{"compound": "RuO2/o-Hf0.5Zr0.5O2/RuO2 stack in short circuit ((001)-oriented Pca2_1 film, O-terminated (100) electrodes)", "system": "8 cation planes thick, ordered alloy, rutile RuO2 strained to fit the film, abrupt single-domain model, polarization counted from cubic fluorite, at the interface that the polarization points toward", "method": "r2SCAN+rVV10", "remark": "not checked against measurements; the film became distorted at an interface; the film reconstructed here", "areal density of contacts from the film's Zr to the electrode's Ru [per nm²]": 7.6, "shortest length of contacts from the film's Zr to the electrode's Ru [Å]": 2.97, "mean length of contacts from the film's Zr to the electrode's Ru [Å]": 3.24}